Computed values

r2SCAN meta-GGA gives orthorhombic Li₅SbS₃I₂ (space group Pnnm) a Vzz at the Sb nucleus of -27.0 ×10²¹ V/m², a Sb-site field-gradient asymmetry parameter of 0.02, a size of the Sb NMR quadrupolar coupling CQ of 354 MHz and a highest pure quadrupole resonance frequency of antimony of 106 MHz.
r2SCAN meta-GGA predicts that cubic ordered K₀.₂₅Na₀.₇₅PaO₃ (space group Im-3) has a number of 3p electrons per potassium atom in filled states of 5.9, a VBM-referenced center of mass of the occupied K 3p partial DOS of -11.83 eV, a number of 6d electrons per protactinium atom in filled states of 1.6, a VBM-referenced center of mass of the occupied Pa 6d partial DOS of -2.79 eV, a number of 5f electrons per protactinium atom in filled states of 1.5 and a VBM-referenced center of mass of the occupied Pa 5f partial DOS of -1.56 eV.
r2SCAN meta-GGA predicts that tetragonal ordered Cs₀.₅Rb₀.₅HgF₄ (space group I-4) has an E_form of -1.9 eV per atom.
r2SCAN meta-GGA predicts that CaAu2GaAl (space group I-4m2) has a volume-specific absorption cross-section σ_abs/V of a small sphere in H₂O (400–700 nm) of 25 μm²/μm³ and a volume-specific absorption cross-section σ_abs/V of a small sphere in H₂O (700–1350 nm) of 4.1 μm²/μm³.
r2SCAN meta-GGA gives hexagonal BaNi₂In₉ (space group P6/mmm) a size of the Ni NMR quadrupolar coupling CQ of 3.41 MHz and a highest pure quadrupole resonance frequency of nickel of 1.70 MHz.
r2SCAN+rVV10 predicts that monoclinic Pb₃Cu₂I₈ (space group C2/m) has a ΔE_hull of 35 meV per atom, a cohesive energy per atom of 2.78 eV per atom, a mass density of 5.90 g/cc and a formation energy per atom including spin-orbit coupling of -0.468 eV per atom.
r2SCAN meta-GGA gives monoclinic AgZn₂Ga₈ (space group C2/m) a Vzz at the Ag nucleus of 1.66 ×10²¹ V/m², an Ag-site field-gradient asymmetry parameter of 0.60, a Vzz at the Zn nucleus of 4.35 ×10²¹ V/m², a Zn-site field-gradient asymmetry parameter of 0.73, a size of the Zn NMR quadrupolar coupling CQ of 12.8 MHz and a highest pure quadrupole resonance frequency of zinc of 3.55 MHz.
r2SCAN meta-GGA gives monoclinic Sc₂NiPtBi₂ (space group Pm) a number of 3d electrons per scandium atom in filled states of 1.8, a VBM-referenced center of mass of the occupied Sc 3d partial DOS of -2.48 eV, a number of 3d electrons per nickel atom in filled states of 9.0, a VBM-referenced center of mass of the occupied Ni 3d partial DOS of -2.23 eV, a number of 5d electrons per platinum atom in filled states of 9.0 and a VBM-referenced center of mass of the occupied Pt 5d partial DOS of -4.07 eV.
r2SCAN meta-GGA predicts that tetragonal YRh₂Ga₂ (space group P4/nmm) has a reflectivity (450 nm) of 56 %, a reflectivity (550 nm) of 54 %, a reflectivity (633 nm) of 54 % and a reflectivity (650 nm) of 55 %.
r2SCAN meta-GGA predicts that the Mössbauer hyperfine parameters of 119Sn in monoclinic NiSn(PO₄)₂ (space group P2₁/m) has a δ(Sn) relative to CaSnO₃ or SnO₂ of -0.07 mm/s, a quadrupole splitting ΔEQ of Sn of 0.69 mm/s, a Vzz at the Sn nucleus of 7.18 ×10²¹ V/m² and a Sn-site field-gradient asymmetry parameter of 1.
r2SCAN+rVV10 predicts that monoclinic Rb₂Er₂PaTe₆ (space group C2/m) has an electron DOS effective mass of 4.0 m_e, a conduction band effective density of states Nc at room temperature of 2e+20 per cm³, a splitting between the lowest CB and the next like-spin CB of 0.00 eV, a separation between the spin-up and spin-down conduction band minima of 0.12 eV, a mdh* of 16 m_e and an effective density of states for holes at room temperature of 1.6e+21 per cm³.
r2SCAN meta-GGA gives cubic Y₆Zn₂₃C (space group Fm-3m) a closest Y–C contact distance of 2.47 Å and a shortest Zn–Zn distance of 2.56 Å.